Within rev-vdW-DF2, CH3CNHCH2 adsorbed on Ru(10-15) (remark: this method missed its lab check) is found to have a formation energy referenced to gas-phase CH<sub>4</sub>, NH<sub>3</sub> and H<sub>2</sub> of 1.77 eV.

The reaction Zr* + 4 F* + 4 HBr(g) → Zr vacancy + ZrBr4(g) + 4 HF(g) at a top Zr atom (originally bonded to already come out onto the surface, 6.4 Å from its site, and has 6 F) on fluorinated (-111)-oriented slab of monoclinic ZrO<sub>2</sub> with 18.0 × 10¹⁴ fluorine atoms per cm² (reconstructed surface, 1.33 nm² cell) was studied in r²SCAN+rVV10 (remark: this method missed its lab check on which materials etch; the surface has many rebuilt forms, and lower ones may exist; the surface is metastable, as it has a lower form), where its energy of the overall reaction per atom removed equals 3.22 eV.

Cleavage along the (110) plane of cubic C (Fd-3m, cubic) (fracture between adjacent planes of atoms initially 1.26 Å apart) was studied in r2SCAN, where its cohesive stress at a rigid separation of 0.15 Å equals 76.5 GPa, its cohesive stress at a rigid separation of 0.3 Å equals 114.6 GPa, its cohesive stress at a rigid separation of 0.45 Å equals 129.3 GPa, its cohesive stress at a rigid separation of 0.53 Å equals 131.1 GPa, its cohesive stress at a rigid separation of 0.6 Å equals 130.2 GPa and its cohesive stress at a rigid separation of 0.8 Å equals 119.8 GPa.

Within r²SCAN-D4//ωB97X-D3(BJ), the gas-phase dissociative electron attachment e⁻ + SiMeBr → SiMe⁻ + Br (remark: not checked against measurements) is found to have a thermodynamic threshold energy at 0 K of 2.86 eV.

SiH2(NEt2)2 adsorbed on α-cristobalite SiO2(101) with 4.9 single silanols per nm² (intact molecule, surface coverage 0.61 nm^-2) was studied in RPBE-D3//r²SCAN+rVV10 (remark: the same calculation in r2SCAN+rVV10 missed its lab check), where its adsorption energy (negative if bound) equals -0.96 eV.

the oxidative addition Pt(CH<sub>3</sub>)<sub>2</sub>(g) + SiH<sub>2</sub>Cl<sub>2</sub>(g) → PtH(SiHCl<sub>2</sub>)(CH<sub>3</sub>)<sub>2</sub>(g) was studied in ωB97M-V//ωB97X-D3(BJ) (remark: this method missed its lab check on transition metals' reaction enthalpies; a species has a lower, rearranged form; the bond is only partly broken in the product), where its heat of reaction ΔH at 298 K equals -101.8 kJ mol⁻¹, its Δ<sub>r</sub>G(100 °C, 1 bar) equals -39.2 kJ mol⁻¹, its Δ<sub>r</sub>G(200 °C, 1 bar) equals -21.9 kJ mol⁻¹, its Δ<sub>r</sub>G(300 °C, 1 bar) equals -4.6 kJ mol⁻¹ and its Δ<sub>r</sub>G(400 °C, 1 bar) equals 12.6 kJ mol⁻¹.

The initial uptake of MoO2Cl2 with no inhibitor on Si(100)-(2×1), with one OH and one H on each dimer, and every OH on the same side of the row versus amorphous HfO2 with 6.7 OH per nm² (10 Pa precursor partial pressure) was studied in transition-state theory on rev-vdW-DF2//r²SCAN+rVV10 (no better than guessing on published processes) (remark: this method missed its lab check on sticking probabilities; first steps on ideal surfaces, not a film's selectivity; one patch of a glass that a learned potential made; this approach missed its lab check on selectivity), where its log10 of the uptake rate on hydroxylated Si over that on HfO2 (250 °C) equals -3.7, its log10 of the uptake rate on hydroxylated Si over that on HfO2 (400 °C) equals -3.9 and its log10 of the uptake rate on hydroxylated Si over that on HfO2 (550 °C) equals -3.7.

Within optB88-vdW//rev-vdW-DF2, ring-opening reaction of cyclo[CCHCHCHCH]* to adsorbed CHCHCHCCH over Cu(111) (remark: not checked against measurements) is found to have a reaction energy for separately adsorbed reactants and products of 0.81 eV.

The reaction N-H* + CoCp2 → N-Co(C5H5)* + CpH (first ligand exchange) on β-Si<sub>3</sub>N<sub>4</sub>(0001) surface with 6.0 NH<sub>2</sub>/nm² and 6.0 NH/nm² (slab model with a 1.50 nm² lateral cell) was studied in HSE06-D3(BJ)//r²SCAN+rVV10 with a ωB97M-V cluster correction (remark: not checked against measurements), where its E<sub>ads</sub> of the unreacted molecule (negative = bound) equals -0.56 eV and its ΔE<sub>rxn</sub> from the separated reactants to the adsorbed products, prior to desorption equals 1.25 eV.

the gas-phase reaction CH3CH2OH + Si(OH)(OSiH3)3 → H2O + Si(OSiH3)3(OCH2CH3) (second reactant: a molecular model of a lone silanol; surface modeled: silica) was studied in transition-state theory with Eckart tunneling on r²SCAN-D4//ωB97X-D3(BJ) (remark: not checked against measurements), where its log₁₀ of the rate coefficient in cm³ molecule⁻¹ s⁻¹ at 100 °C in the high-pressure limit equals -26.7, its log₁₀ of the rate coefficient in cm³ molecule⁻¹ s⁻¹ at 200 °C in the high-pressure limit equals -24.7, its log₁₀ of the rate coefficient in cm³ molecule⁻¹ s⁻¹ at 300 °C in the high-pressure limit equals -23.3 and its log₁₀ of the rate coefficient in cm³ molecule⁻¹ s⁻¹ at 400 °C in the high-pressure limit equals -22.3.

Within ωB97M-V/C-PCM//B3LYP-D4, the cleavage of the Ge–Si bond by aqueous OH⁻ in the GeH(OH)<sub>2</sub>-SiH<sub>3</sub> cluster model of SiGe (3 extra explicit H2O, [etchant] = 1 M, associative pathway) (remark: this method missed its lab check) is found to have a free energy of the pre-reaction complex with respect to the isolated reactants at 25 °C of 10.5 kJ mol⁻¹, a G<sub>rel</sub> of the Ge–O bond-forming, H-transfer transition state TS1 (25 °C, zero at separated reactants) of 24.7 kJ mol⁻¹, a ΔG of the first intermediate (adduct) vs. separated reactants at 25 °C of 14.5 kJ mol⁻¹, a G(TS2) − G(separated reactants) for the Ge–Si bond-breaking step at 25 °C of 64.8 kJ mol⁻¹, a relative Gibbs energy ΔG of INT2 (bond cleaved, incoming group bound to the central atom, 25 °C, separated reactants as zero) of 58.6 kJ mol⁻¹ and a G(TS3, H transfer) − G(isolated reactants) at 25 °C of 70.8 kJ mol⁻¹.

Within RPBE, a manganese substitutional on silicon in orthorhombic TiSi<sub>2</sub> (Fddd, orthorhombic) (a < b < c) is found to have a local magnetic moment of the Mn defect atom, positive when parallel to the cell's total moment of 2.95 μB.